Calculated properties

formula	space group	case	method	result
orthorhombic barium copper antimonide (BaCu$_{4}$Sb$_{2}$)	Cmmm	-	r²SCAN+SOC	E$_{form}$ -0.30 eV atom⁻¹
NiCu2Al	F-43m	on the lattice of PtCu2Al	PBEsol	lowest zone-centre optic mode frequency (negative when imaginary) 127.4 cm-1